α-GaN, N-Si pair (Nᵢ–Si_Ga), charge +1, spin 1/2, about Cs symmetry, nucleus: Ga with 4 N at 1.91 to 1.94 Å, 2.6 Å from the atom with the most spin | DD-PBE0 on HSE06 geometries (remark: the isotropic part lacks core polarization) | isotropic ⁶⁹Ga hyperfine coupling a: 110 MHz | axial ⁶⁹Ga hyperfine coupling b (A∥ = a + 2b): 17.3 MHz
beta-Ga₂O₃, S-Mg pair (S_O–Mg_Ga), charge 0, spin 1/2, on the O site with 3 Ga at a mean 1.91 Å and the Ga site with 6 O at a mean 2.00 Å, about C1 symmetry, nucleus: Ga with 3 O at 1.81 to 1.83 Å and 1 S at 2.21 Å, 2.21 Å from the atom with the most spin | PBEsol on HSE06 geometries (remark: this charge is never the stable one; the isotropic part lacks core polarization) | isotropic ⁶⁹Ga hyperfine coupling a: -40.7 MHz | axial ⁶⁹Ga hyperfine coupling b (A∥ = a + 2b): -1.38 MHz
ZB GaAs, H-Sn pair (Hᵢ–Sn_Ga), charge +1, spin 1/2, about C3v symmetry, nucleus: Ga with 4 As at 2.45 to 2.47 Å, 6.91 Å from the atom with the most spin, mean of 3 alike | HSE (remark: this charge is never the stable one; the isotropic part lacks core polarization) | isotropic ⁶⁹Ga hyperfine coupling a: 13.5 MHz | axial ⁶⁹Ga hyperfine coupling b (A∥ = a + 2b): 0.47 MHz
zincblende GaP, S-N pair (S_P–N_P), charge 0, spin 1/2, about Cs symmetry, nucleus: Ga with 3 P at 2.34 to 2.35 Å and 1 S at 2.40 Å, 4.31 Å from the atom with the most spin | HSE (remark: this charge is never the stable one; the isotropic part lacks core polarization) | isotropic ⁶⁹Ga hyperfine coupling a: 196 MHz | axial ⁶⁹Ga hyperfine coupling b (A∥ = a + 2b): 7.86 MHz